Crystal	System	Method	Remark	Most stable defect charge state at the valence-band edge of 4H-SiC [e]	Stable charge state at the CBM of 4H-SiC [e]
Si vacancy with 3 N in place of 3 C beside it near the interface of nitrided SiO2 on the polar faces of 4H-SiC	3.2 Å inside 4H-SiC at interface 1 with nitrided SiO2 (Si face, (0001))	TASK	one site in one model; shallow levels aren't counted	1	-1